Computed values

MACE-MPA-0 (machine-learned potential) gives InGaTe₃ [P6₃/mmc, hexagonal] a heat of formation of -0.1 eV/atom.
MS2 gives TiW₅N₆ [C2/m, monoclinic] (remark: doubtful: it includes the strain energy of another functional's geometry) a heat of formation of -0.2 eV/atom.
GGA-PBEsol predicts that BiSbSe₄ [Cmmm, orthorhombic] has a heat of formation of 0.0 eV/atom.
GGA-PBEsol gives PbCaHf₂O₆ [Pmm2, orthorhombic] a heat of formation of -3.0 eV/atom.
rev-vdW-DF2 gives WVP₂I₂ [P-6m2, hexagonal] a heat of formation of 0.2 eV/atom.
GGA-PBEsol gives LiZn [P4/mmm, tetragonal] a heat of formation of -0.1 eV/atom.
GGA-PBE gives Ni₅CuBi₂ [Amm2, orthorhombic] a heat of formation of 0.1 eV/atom.
SevenNet-l3i5 (machine-learned potential) predicts that RuIrCuPt [P4mm, tetragonal] has a heat of formation of 0.0 eV/atom.
PET-OMat-S (machine-learned potential) gives Zr₂TiS₆ [C2/m, monoclinic] (remark: doubtful: it includes the strain energy of another functional's geometry) a heat of formation of -1.4 eV/atom.
PBE+D3(BJ) predicts that SbNbS₄ [P-6m2, hexagonal] has a heat of formation of -0.5 eV/atom.
r2SCAN+rVV10 gives As4OSe4Te [Cm] (remark: doubtful: it includes the strain energy of another functional's geometry) a heat of formation of -0.2 eV/atom.
optB86b-vdW gives Sr₂SnGeF₈ [P4mm, tetragonal] (remark: doubtful: it includes the strain energy of another functional's geometry) a heat of formation of -3.2 eV/atom.
SevenNet-l3i5 (machine-learned potential) gives In2Al2PAs3 [Pmm2] a heat of formation of -0.4 eV/atom.
DFT-LDA predicts that SnPbSSe [P3m1, trigonal] has a heat of formation of -0.4 eV/atom.
SCAN gives Hf₂WTiO₈ [C2/m, monoclinic] (remark: doubtful: it includes the strain energy of another functional's geometry) a heat of formation of -3.2 eV/atom.
MACE-MPA-0 (machine-learned potential) predicts that TaSnS₂Se₂ [P3m1, trigonal] (remark: doubtful: it includes the strain energy of another functional's geometry) has a heat of formation of -0.6 eV/atom.